Computed values

Lu2AlGaB8 [Amm2] by DFT (LDA) (remark: doubtful: it includes the strain energy of another functional's geometry) → energy of mixing ΔE_mix (reference states: LuAlB4 and LuGaB4, both in space group Cmmm) 0.716 meV atom⁻¹